* ZnSnO2 [Pm]: rev-vdW-DF2 conduction-band effective mass 0.42 m₀